Computed values

With r²SCAN, we obtain for a K<sub>Ca</sub> center in calcium scandium gold selenide (CaScAuSe<sub>3</sub>) (P2<sub>1</sub>/m) (1 in 4) a substitution energy of 1.73 eV.
Calculations on a thin film exposing the (110) face of copper antimonide (Cu<sub>8</sub>Sb) (about 11 Å thick, with Mn for the outermost Cu) with r²SCAN yield a N(E) within ~0.2 eV of E<sub>F</sub> of 0.472 states/eV per atom, a spin polarization around the Fermi energy of -43.78 % and a highest spin magnetic moment among all atomic sites of 4.264 μ_B.
Calculations on intermetallic FeIr<sub>3</sub>Ga<sub>2</sub> (P4/mmm) with HSE06 yield a N(E) within ~0.2 eV of E<sub>F</sub> of 0.177 states/eV per atom, a spin polarization around the Fermi energy of -26.06 % and a highest spin magnetic moment among all atomic sites of 3.617 μ_B.
With MS-PBEl, we obtain for cobalt chromium phosphide (CoCrP<sub>2</sub>) (P2<sub>1</sub>/m) (remark: doubtful: it includes the strain energy of another functional's geometry) a ΔE<sub>f</sub> of -0.46 eV per atom.
With optB88-vdW, we obtain for Ir substituting for Co in NbCo4Cu (F-43m) (1 in 16) (remark: doubtful: it includes the strain energy of another functional's geometry) a substitution energy of -0.05 eV.
Calculations on HfW3Pd4Si4 (Pm) with SevenNet-0 (machine-learned potential) yield a bulk modulus B of 202 GPa.
Calculations on a Pb<sub>Al</sub> center in silver aluminum sulfide (AgAlS<sub>2</sub>) (P3m1) (1 in 9) with r²SCAN yield a unit cell dimension a of 3.582 Å, a lattice parameter c of 6.829 Å, a doped-site bond distance d<sub>avg</sub>, averaged over the 6 nearest neighbours of 2.723 Å and a volume change per atom of 3.380 %.
Calculations on a Si<sub>Sn</sub> center in intermetallic ScZr<sub>3</sub>Sn<sub>2</sub> (P-4m2) (1 in 8) with PET-OMat-S (machine-learned potential) yield a substitution energy of -0.47 eV.